Calculated properties

| crystal | symmetry | system | method | remark | result |
|---|---|---|---|---|---|
| antiferrodistortive strontium titanium oxide | - | rhenium dopant on a titanium site (Re(Ti)), net spin 2 μB at charge +1 and 3 μB at charge 0 | HISS + one-dimensional multiphonon theory with HSE06 coupling | depends on the cell's size; may include a distortion of the host itself; such values missed their lab check badly, and real capture can be far faster | direct multiphonon capture cross-section at 300 K (electron capture at charge +1) 1.4e-14 cm² |
| α-aluminium oxide | - | lanthanum dopant on an aluminum site neighboring an oxygen-site vacancy (La(Al)–V(O)), net spin 0 μB at charge +2 and 1 μB at charge +1, in a metastable form at charge +1 | HISS + one-dimensional multiphonon theory with HSE06 coupling | other routes probably dominate; such values missed their lab check badly, and real capture can be far faster | direct multiphonon capture cross-section at 300 K (electron capture at charge +2) 1e-24 cm² |
| wurtzite aluminium nitride | P6_3mc, no. 186 | technetium dopant on an aluminum site (Tc(Al)), net spin 1 μB at charge +1 and 0 μB at charge 0 | r2SCAN + one-dimensional multiphonon theory with HSE06 coupling | from an extrapolated curve; other routes probably dominate; such values missed their lab check badly, and real capture can be far faster | direct multiphonon capture cross-section at 300 K (hole capture at charge 0) 2.6e-24 cm² |
| wurtzite gallium mononitride | P6_3mc, no. 186 | zinc dopant on a gallium site neighboring a nitrogen-site vacancy (Zn(Ga)–V(N)), net spin 0 μB at charge +2 and 1 μB at charge +1 | DD-r2SCAN + one-dimensional multiphonon theory with HSE06 coupling | one charge is never the lowest (negative U); such values missed their lab check badly, and real capture can be far faster | direct multiphonon capture cross-section at 300 K (hole capture at charge +1) 2.7e-18 cm² |
| anatase titanium(IV) oxide | - | yttrium dopant on a titanium site (Y(Ti)), net spin 1 μB at charge 0 and 0 μB at charge -1 | HISS + one-dimensional multiphonon theory with HSE06 coupling | the same atoms are lower as another defect; the host also self-traps holes; near or past the s-wave limit, so it only shows fast capture; such values missed their lab check badly, and real capture can be far faster | direct multiphonon capture cross-section at 300 K (hole capture at charge -1) 4.6e-14 cm² |
| beta-Si3N4 | P63/m | C on Si's site next to a vacancy of N, on the N site with 3 Si neighbours at a mean 1.73 Å, net spin 0 μB at charge +3 and 1 μB at charge +2 | HISS + one-dimensional multiphonon theory with HSE06 coupling | one charge is never the lowest (negative U); the carrier changes its orbital on the way; from an extrapolated curve; other routes probably dominate; such values missed their lab check badly, and real capture can be far faster | direct multiphonon capture cross-section at 300 K (electron capture at charge +3) 2.5e-23 cm² |
| hexagonal lanthanum(III) oxide | - | germanium dopant on a lanthanum site (Ge(La)), net spin 1 μB at charge 0 and 0 μB at charge -1, in a metastable form at charge 0 | DD-r2SCAN + one-dimensional multiphonon theory with HSE06 coupling | one charge is never the lowest (negative U); depends on where the coupling is taken; such values missed their lab check badly, and real capture can be far faster | direct multiphonon capture cross-section at 300 K (electron capture at charge 0) 2.4e-22 cm² |
| monoclinic zirconium oxide | - | copper dopant on a zirconium site (Cu(Zr)), net spin 3 μB at charge +2 and 2 μB at charge +1 | HSE06 + one-dimensional multiphonon theory | the same atoms are lower as another defect; the spin is unsure; the host also self-traps holes; from an extrapolated curve; such values missed their lab check badly, and real capture can be far faster | direct multiphonon capture cross-section at 300 K (hole capture at charge +1) 3.6e-18 cm²; direct multiphonon capture cross-section at 150 K (hole capture at charge +1) 8.7e-20 cm²; direct multiphonon capture cross-section at 450 K (hole capture at charge +1) 2.3e-17 cm²; direct multiphonon capture coefficient at 300 K (hole capture at charge +1) 2.3e-11 cm³/s; activation energy of the capture cross-section near 300 K (hole capture at charge +1) 0.13 eV |